DFT results

Q: What does LDA give for Cu7Sn3 in C2/m (+1.5% uniaxial strain along [001])?
A: The calculated band gap is 0.00 eV.

Q: What does HSE06 give for LiFeI4 in P2/m?
A: The calculated band gap is 0.91 eV.

Q: What does r2SCAN give for orthorhombic Sr₂CaNSb in Imma, orthorhombic?
A: The calculated band gap is 0.45 eV.

Task: estimate the BEEF-vdW result for Ni2Ag2In5Bi in P3m1 (-3% biaxial strain in the (0001) plane).
Answer: calculated band gap 0.00 eV